Calculated properties

rhombohedral Sc4NiPd2Ag intermetallic (R-3m)
functional: r²SCAN
wavelength (dip in reflectance): 450 nm
reflectance (dip in reflectance): 28 %

orthorhombic Nb3FeB7 (niobium iron boride) (Cmcm)
functional: r²SCAN
mean Bader charge (Nb): 1.43 e
mean Bader charge (Fe): 0.34 e
mean Bader charge (B): -0.66 e

monoclinic La6NiOs2Br3 (lanthanum nickel osmium bromide) (C2/m)
functional: r2SCAN+rVV10
nearest neighbours (La–Os): 2.82 Å
nearest neighbours (La–Ni): 2.87 Å
nearest neighbours (La–Br): 3.33 Å

trigonal Cs2Ga2O7Sb2 (P-3m1)
functional: r²SCAN
nearest neighbours (Ga–O): 1.78 Å
nearest neighbours (Sb–O): 1.96 Å
nearest neighbours (Cs–O): 3.15 Å

triclinic SrCuF6 (strontium copper fluoride) (P-1)
functional: r²SCAN
elastic constant (C44): 36.0 GPa
elastic constant (C55): 28.5 GPa
elastic constant (C66): 26.8 GPa
elastic constant (C14): 13.0 GPa
elastic constant (C15): -1.1 GPa
elastic constant (C16): 0.1 GPa

NiScF6 (R-3)
functional: r2SCAN+U
mean Bader basin volume (Ni): 7.0 Å³
mean Bader basin volume (Sc): 8.2 Å³
mean Bader basin volume (F): 14.7 Å³

monoclinic Br3ClCs6H2 (C2/m)
functional: r2SCAN+rVV10 shifted to the HSE06 gap
onset of direct absorption at 1 per μm: 4.50 eV
theoretical onset above band gap: 0.14 eV
onset of direct absorption at 10 per μm: 4.74 eV
direct absorption at 589 nm: 0.00 per μm
efficiency of an ideal solar cell 0.5 μm thick by direct absorption: 0.0 %

monoclinic LiSr2TcN4 (lithium strontium technetium nitride) (P2_1/m)
functional: r²SCAN
energy above hull: 0.0 meV/atom
cohesive energy: 4.74 eV/atom
density: 4.74 g/cm³

cubic Sr6PuO8 (strontium plutonium oxide) (Fm-3m)
functional: r2SCAN+U
other spins edge below the valence band top: 1.47 eV
other spins edge above the conduction band bottom: 1.07 eV

rhombohedral CSbV2 (R-3m)
functional: r²SCAN
volume: 13.8 Å³/atom

orthorhombic Ti2CuB2 (titanium copper boride) (Cmmm)
functional: r²SCAN
resistivity times mean free path along worst axis: 19.4 ×10⁻¹⁶ Ω m²

Ba3NiRu2O9 (P-3m1)
functional: r2SCAN+U
electron density of states mass: 8.6 m_e
effective density of conduction states at 300 K: 6.3e+20 per cm³
distance to the next conduction band of its spin: 0.03 eV
hole mass: 4.9 m_e
hole density of states mass: 11 m_e
effective density of valence states at 300 K: 9.6e+20 per cm³

tetragonal Mg4PdGa3 intermetallic (P4/mmm)
functional: r²SCAN
remark: metallic, and in good metals electrons carry most of the heat
bulk over shear modulus: 3.96
longitudinal sound speed: 4.21 km/s
transverse sound speed: 1.83 km/s
mean sound speed: 2.07 km/s
Debye temperature: 236 K
minimum lattice thermal conductivity: 0.65 W/(m K)

monoclinic YAg3Sc2Te6 (yttrium silver scandium telluride) (C2/m)
functional: r2SCAN + spin-orbit coupling
valence spin splitting: 0.00 meV
valence spin splitting coefficient α: 0.00 eV Å
conduction spin splitting: 0.00 meV
conduction spin splitting coefficient α: 0.00 eV Å

Cs2KMoCl6 (Fm-3m)
functional: HSE06
theoretical band gap: 3.65 eV

rhombohedral CoO6Pb2Te (R-3)
functional: r2SCAN+U
elastic constant (C15): 15.6 GPa

tetragonal MnRh2Zn intermetallic (P4/mmm)
functional: r²SCAN
largest spin moment within a sphere: 3.76 μB

monoclinic Rb3Sc2TiSe6 (rubidium scandium titanium selenide) (C2/m)
functional: r2SCAN+rVV10
hole mass (at 3° from a): 2.5 m_e
hole mass (along b): 4.4 m_e
hole mass (at 3° from the normal to the ab plane): 7.6 m_e

tetragonal Ni8Pd intermetallic (I4/mmm)
functional: r²SCAN
field gradient Vzz (Pd): 0.66 ×10²¹ V/m²
field gradient's asymmetry (Pd): 0.00
quadrupole coupling size (Pd): 10.6 MHz
highest NQR line (Pd): 3.17 MHz

tetragonal BaMg8Zn4 intermetallic (I4/mmm)
functional: r²SCAN
absorption of a small sphere in water (400 to 700 nm): 10 μm²/μm³
absorption of a small sphere in water (700 to 1350 nm): 2.4 μm²/μm³

monoclinic Fe3RuRh6 intermetallic (P2_1/m)
functional: r²SCAN
volume: 13.4 Å³/atom

monoclinic Hf4Mn3Rh intermetallic (P2/m)
functional: r²SCAN
electrons per atom (filled shells, Hf 5d): 3.1
band centre from the Fermi level (filled shells, Hf 5d): -2.25 eV
electrons per atom (filled shells, Mn 3d): 5.7
band centre from the Fermi level (filled shells, Mn 3d): -2.44 eV
electrons per atom (filled shells, Rh 4d): 8.3
band centre from the Fermi level (filled shells, Rh 4d): -3.46 eV

tetragonal YNi2Si3 (yttrium nickel silicide) (I4/mmm)
functional: r²SCAN
field gradient Vzz (Y): 1.56 ×10²¹ V/m²
field gradient's asymmetry (Y): 0.00

monoclinic CdNa3SbSe4 (P2_1/c)
functional: HSE06
theoretical band gap: 2.58 eV

cubic BaNiGe (barium nickel germanide) (P2_13)
functional: r²SCAN
permittivity at 633 nm (ε1): 2.7
permittivity at 633 nm (ε2): 24

orthorhombic V14CrIr intermetallic (Cmmm)
functional: r²SCAN
magnetic moment: 0.04 μB/atom

monoclinic MnFeSe4 (manganese iron selenide) (P2/m)
functional: r2SCAN+rVV10
states at the Fermi level: 0.31 per eV per atom

monoclinic H13N3O8S2 (C2)
functional: r2SCAN+rVV10
energy above hull: 13 meV/atom
cohesive energy: 3.80 eV/atom
density: 1.86 g/cm³
lab value: H13N3O8S2 (letovicite, C2/c): density = 1.83 g/cm³

tetragonal PdIn4 intermetallic (I4/mmm)
functional: r²SCAN
mean Bader basin volume (Pd): 21.5 Å³
mean Bader basin volume (In): 25.3 Å³

C22H18CuLu2N2O18 (P-1)
functional: r2SCAN+rVV10
mean spins with what they induce (Cu): 1 μB

ψ-Au3In2
functional: r²SCAN
mean Bader charge (Au): -0.54 e
mean Bader charge (In): 0.81 e

monoclinic C9H12N2O4 (Cc)
functional: r2SCAN+rVV10
electron density of states mass: 8.7 m_e
effective density of conduction states at 300 K: 6.5e+20 per cm³
distance to the next conduction band: 0.00 eV
hole mass: 13 m_e
hole density of states mass: 10 m_e
effective density of valence states at 300 K: 8.1e+20 per cm³